Computed values

HISS gives Ca4GeAs (P4/mmm, no. 123) a density of electronic states g(E) within roughly 0.2 eV on either side of the Fermi level of 0.357 states/eV per atom.
DFT-HSE06 predicts that NiCu2Ir2 (C2/m, no. 12) has a density of electronic states g(E) within roughly 0.2 eV on either side of the Fermi level of 0.465 states/eV per atom, a spin polarization near the Fermi level of 4.35 % and a largest local magnetic moment (spin contribution) of 1.136 μ_B.
DFT-r2SCAN gives Co2YP2 (I4/mmm, no. 139) (-2.4% (100) biaxial strain, out-of-plane dimension fixed) a density of electronic states g(E) within roughly 0.2 eV on either side of the Fermi level of 0.314 states/eV per atom, a spin polarization near the Fermi level of 4.01 %, a largest local magnetic moment (spin contribution) of 0.809 μ_B, an energy relative to the unstrained structure of 20.11 meV per atom and an average in-plane normal stress (+ tensile, − compressive) of -10.41 GPa.
WC predicts that AlPt3Hf2 (R-3m, no. 166) has a density of electronic states g(E) within roughly 0.2 eV on either side of the Fermi level of 0.904 states/eV per atom.
r2SCAN+rVV10 gives NbNi2Si3 (P-4m2) a density of electronic states g(E) within roughly 0.2 eV on either side of the Fermi level of 0.472 states/eV per atom.
HISS gives Cd4Mo (Im-3m, no. 229) (in the MoIn4 lattice) a density of electronic states g(E) within roughly 0.2 eV on either side of the Fermi level of 0.246 states/eV per atom, a spin polarization near the Fermi level of -99.08 % and a largest local magnetic moment (spin contribution) of 3.044 μ_B.
vdW-DF3-opt2 predicts that PdSrP (P63/mmc, no. 194) has a density of electronic states g(E) within roughly 0.2 eV on either side of the Fermi level of 0.653 states/eV per atom.
DFT-PBEsol gives Ag2CdVTe4 (I-42m) (-1.5% uniaxial strain along [001]) a density of electronic states g(E) within roughly 0.2 eV on either side of the Fermi level of 0.372 states/eV per atom, a spin polarization near the Fermi level of 99.01 %, a largest local magnetic moment (spin contribution) of 1.202 μ_B, an energy relative to the unstrained structure of 0.303 meV per atom and a σ (uniaxial, tension positive) of -0.259 GPa.
DFT-r2SCAN gives Mo3ZrC2N2 (Pmmm, no. 47) a density of electronic states g(E) within roughly 0.2 eV on either side of the Fermi level of 0.642 states/eV per atom.
DFT-HSE06 predicts that Ta4N3 (I4/mmm, no. 139) (+0.8% uniaxial strain parallel to [001]) has a density of electronic states g(E) within roughly 0.2 eV on either side of the Fermi level of 0.230 states/eV per atom, an energy relative to the unstrained structure of 1.390 meV per atom and a σ (uniaxial, tension positive) of 4.743 GPa.
WC gives GePb3 (I-42d) a density of electronic states g(E) within roughly 0.2 eV on either side of the Fermi level of 0.239 states/eV per atom.
DFT-HSE06 gives MoNiGa (P-62m) a density of electronic states g(E) within roughly 0.2 eV on either side of the Fermi level of 0.850 states/eV per atom.